Calculated properties

Q: What does RPBE//rev-vdW-DF2 give for an adlayer of NH on the Al-terminated (110) facet of ZrAl3 in the D0₂₃ structure (simulation cell of 1.47 nm² in the surface plane) (remark: not checked against measurements; the surface itself rearranges)?
A: The mean formation energy per adsorbate (12.2 per nm², against NH3(g) and H2(g)) is -0.34 eV and the mean formation energy per adsorbate (14.3 per nm², against NH3(g) and H2(g)) is -0.22 eV.

Q: What does RPBE//rev-vdW-DF2 give for OH adsorbates on θ-CuAl2(101) with Al/Cu termination (simulation cell of 1.41 nm² in the surface plane) (remark: not checked against measurements; the surface itself rearranges)?
A: The mean formation energy per adsorbate (8.5 per nm², against H2O(g) and H2(g)) is -0.90 eV.